DFT results

| formula | case | functional | remark | result |
|---|---|---|---|---|
| methylated a-SiO2 (SiOCH model) with 2.8 Si-CH3 and 1.4 OH per nm² | reaction Ru(dmbd)(CO)3 → Ru(dmbd)(CO)2* + CO (Ru(dmbd)(CO)3 = tricarbonyl(2,3-dimethylbutadiene)ruthenium), 1.45 nm² surface unit cell | HSE06-D3(BJ)//r2SCAN+rVV10 | not checked against measurements; one patch of a glass that a learned potential made; the slab may have a lower form | reaction energy (from the separated reactants to the adsorbed products) 0.59 eV; reaction energy (from the separated reactants to the separated products) 0.97 eV; desorption energy of the gaseous product 0.38 eV |
| *N2H4 → *NH2NH + *H over Ni(111) | - | optB88-vdW//rev-vdW-DF2 | not checked against measurements | reaction energy (each species adsorbed separately) -0.47 eV |
| the reaction WOF3* → WOF2* + F* on Si-terminated tetragonal WSi2(112) | - | r2SCAN+rVV10//rev-vdW-DF2 | this method puts whole depositions too far uphill | reaction energy (each species adsorbed separately) -0.62 eV |
| clean Ru(0001) surface | reaction [C5H6O2]H* + HfCpCl3 → [C5H6O2]Hf(C5H5)Cl2* + HCl (HfCpCl3 = trichloro(cyclopentadienyl)hafnium) at a full inhibitor layer of acetylacetone (enol) (bound by Hacac → C5H7O2* + ½ H2; 2.5 per nm²), 1.57 nm² surface unit cell | rev-vdW-DF2//r2SCAN+rVV10 | not checked against measurements | reaction energy (from the separated reactants to the separated products) 0.45 eV |
| splitting of Ta((CH3)3CNH2)(NH) into Ta(NH) and (CH3)3CNH2 (all species adsorbed) on nitrogen-terminated epsilon-TaN(10-11) | - | RPBE//rev-vdW-DF2 | this method puts whole depositions too far uphill | reaction energy (each species adsorbed separately) -0.17 eV |
| the reaction PtF4* → PtF3* + F* on Si-terminated PtSi(011) (axes b < a < c) | - | RPBE//rev-vdW-DF2 | this method puts whole depositions too far uphill | reaction energy (each species adsorbed separately) -1.74 eV |
| clean (001) surface of germanium with 2×1 periodicity | reaction GaCl3(g) → GaCl2* + Cl* (dissociative adsorption; the two halves go to opposite ends of two neighbouring dimers) at whichever two nearby dimer atoms give the lowest path (bare Ge and bare Ge), surface cell area 2.56 nm² | HSE06-D3(BJ)//r2SCAN+rVV10 | not checked against measurements; other bonds change too | reaction energy (from the separated reactants to the product) -2.48 eV |
| a-Ta3N5 | reaction Ta-N + H2O → Ta-OH + H-N of one molecule with one Ta-N bond, lowest value found among bonds of this type | PBE0-D3(BJ) on r2SCAN+rVV10 geometries | the same calculation in r2SCAN+rVV10 missed its lab check on reaction energies; a learned potential made the glass; the search is unsure in glasses with a metal; the attacked bond doesn't fully break | reaction energy (from the free gas and the empty glass, negative if favourable) -1.50 eV |
| RuH2(PF3)2(a) → RuH2(PF3)(a) + PF3(a) at the Al-terminated RuAl(100) surface | - | RPBE//rev-vdW-DF2 | this method puts whole depositions too far uphill; an adsorbate has partly split | reaction energy (each species adsorbed separately) 0.14 eV |
| reaction Mo(CH2CHCH2)Cp(CO)2* + O* → Mo(CH2CHCH2)(CO)2* + cyclo[CH(O)CHCHCHCH]* on Mo(110) | - | rev-vdW-DF2 | this method puts whole depositions too far uphill | reaction energy (each species adsorbed separately) 1.08 eV |
| (0001) surface of β-Si3N4 covered with NH2 (6.0 nm⁻²) and NH (6.0 nm⁻²) | reaction N-SiH3* + NH2 → N-SiH2* + NH3 (hydrogen abstraction by a radical; following N-H* + SiH3(NiPr2) → N-SiH3* + HNiPr2; the grafted Si is bonded to one NH of the surface), 1.50 nm² surface cell | HSE06-D3(BJ)//r2SCAN+rVV10 with a CCSD(T) cluster correction | not checked against measurements | reaction energy (from the separated reactants to the separated products) -0.82 eV; reaction energy (from the separated reactants to the adsorbed products, before desorption) -0.99 eV; desorption energy of the gaseous product 0.16 eV |
| (10-10) surface of GaN with one OH bonded to each outermost gallium atom and one H to each outermost nitrogen atom | etch step *Ga + *OH + HI(g) → *Ga-I + H2O(g) (HI turning OH into H2O), 0.99 nm² supercell | r2SCAN+rVV10 | not checked against measurements | reaction energy (from the separated reactants to the separated products) -0.70 eV |
| reaction Ti(CH3)(Cp)* → Ti(CH3)* + (Cp)* on Al-terminated Al3Ti(110) | - | optB88-vdW//rev-vdW-DF2 | this method puts whole depositions too far uphill | reaction energy (each species adsorbed separately) 1.25 eV |
| fluorinated β-Ga2O3(010) with 11.6 F/nm² | ligand transfer F* + Al(C2H5)3 → C2H5* + AlF(C2H5)2, which hands C2H5 to a top Ga atom (originally bonded to 3 F and 2 O), surface unit cell of 1.37 nm² | HSE06-D3(BJ)//r2SCAN+rVV10 | not checked against measurements; the surface is metastable, as it has a lower form | reaction energy (from the separated reactants to the separated products) -1.44 eV; reaction energy (from the separated reactants to the adsorbed products, before desorption) -3.14 eV; desorption energy of the gaseous product 1.70 eV |
| *SiHCl → *SiH + *Cl over Rh(211) | - | r2SCAN+rVV10//rev-vdW-DF2 | not checked against measurements; the slab's lower magnetic state isn't used | reaction energy (each species adsorbed separately) -1.31 eV |
| bare TiN(100) surface | reaction Mo(cht)(CO)3 → MoC10H8O3* (in which its C bonds to the surface's N; Mo(cht)(CO)3 = tricarbonyl(cycloheptatriene)molybdenum), 1.16 nm² surface unit cell | RPBE//r2SCAN+rVV10 | not checked against measurements | reaction energy (from the separated reactants to the adsorbed products) 0.91 eV |
| reaction NH* + O* → OH* + N* on Mo/N-terminated β-Mo2N(001) | - | r2SCAN+rVV10//rev-vdW-DF2 | not checked against measurements | reaction energy (each species adsorbed separately) 0.25 eV |
| CH3NH2(a) → CH3(a) + NH2(a) at the Al-terminated Al3Ta(110) surface | - | optB88-vdW//rev-vdW-DF2 | not checked against measurements | reaction energy (each species adsorbed separately) -0.92 eV |
| decomposition CH2CHC* → CHCHC* + H* over Ni-terminated δ-Ni2Si(100), indexed with b < a < c | - | optB88-vdW//rev-vdW-DF2 | not checked against measurements | reaction energy (each species adsorbed separately) 0.14 eV |
| Si32P4O74 model of phosphosilicate glass with one phosphorus atom per eight silicon atoms | reaction P=O + NH3 → P(NH2)-OH of one molecule with one P=O bond, representative site with d(P=O) = 1.46 Å, nearest-neighbour O at 1.46, 1.55, 1.57 and 1.57 Å from the attacked P, =O atom bound to 1 P | PBE0-D3(BJ) on r2SCAN+rVV10 geometries | the same calculation in r2SCAN+rVV10 missed its lab check on reaction energies; the glass is a bond-switching model | reaction energy (from the free gas and the empty glass, negative if favourable) 0.52 eV |
| the reaction CHC(O)CH2O* → CHC(O)CHO* + H* on Cu(111) | - | r2SCAN+rVV10//rev-vdW-DF2 | not checked against measurements | reaction energy (each species adsorbed separately) 0.43 eV |
| the reaction cyclo[CH2CH2CH2CH2CH2CH2]* → cyclo[CH2CH2CH2CH2CH2CH]* + H* on Si-terminated tetragonal MoSi2(112) | - | rev-vdW-DF2 | not checked against measurements | reaction energy (each species adsorbed separately) -0.75 eV |
| otherwise H-covered 4H-SiC(000-1) with bilayer steps | reaction CH3* + H* → CH2* + H2(g) (elimination from an adsorbed fragment; the group's H leaves with the other site's H, and its C atom bonds to that site) at two neighbouring atoms of a step's edge (Si-CH3 and Si-H), 2.62 nm² cell | ωB97M-V//r2SCAN+rVV10 with a CCSD(T) cluster correction | not checked against measurements | reaction energy (to the separated products) 2.82 eV; reaction energy (to the adsorbed products, before desorption) 2.75 eV; desorption energy of the gaseous product 0.07 eV |
| the reaction CF3C(O)2CHC(CF3)O* → CHC(CF3)O* + CF3C(O)O* on Ir(211) | - | r2SCAN+rVV10//rev-vdW-DF2 | not checked against measurements | reaction energy (each species adsorbed separately) -1.33 eV |